Calculated properties

- H-occupied O vacancy in amorphous Ga-Zn oxide with Ga:Zn = 5:1, 3-Ga environment, 13-site mean: HSE06 (remark: a learned potential made the glass; not checked against measurements) reaction energy of H$_2$ gas with the vacancy to fill it, per H atom, charge +2 empty and +1 filled, Fermi level at the conduction band edge (CBM), negative if favorable -1.07 eV